{"compound": "am-InGaZnO4", "system": "Ga atom (neighbours O at 1.83, 1.85, 1.86 and 1.87 Å; nearest metal Zn at 3.08 Å; 2.39 Å from the defect) at interstitial H (charge 0; as H on metal; nearest metals Zn at 1.7 Å, Ga at 2.4 Å, In at 2.7 Å, Zn at 2.8 Å and Ga at 2.9 Å)", "method": "LAK on r²SCAN geometries", "remark": "a learned potential made the glass; the structure isn't a minimum in HSE06; this form is never the stable one in HSE06", "N_s↑ − N_s↓ in the atom's PAW sphere [electrons]": -0.003, "n_p↑ − n_p↓ within the atomic PAW sphere [electrons]": -0.004, "local d spin magnetization in the PAW sphere [electrons]": -0.001}
{"compound": "am-Ga2O3", "system": "Ga atom (neighbours O at 1.81, 1.87 and 1.89 Å; H at 1.61 Å; nearest metal Ga at 3.16 Å; 1.61 Å from the defect) at an O vacancy holding one H (charge 0; as H on metal; the missing O was bonded to 3 Ga; nearest metals Ga at 1.8 Å, Ga at 1.9 Å, Ga at 2.1 Å, Ga at 3.1 Å and Ga at 3.3 Å)", "method": "HSE06 on r²SCAN geometries", "remark": "a learned potential made the glass; this form is never the stable one in HSE06", "N_s↑ − N_s↓ in the atom's PAW sphere [electrons]": 0.042, "n_p↑ − n_p↓ within the atomic PAW sphere [electrons]": 0.050, "local d spin magnetization in the PAW sphere [electrons]": 0.007}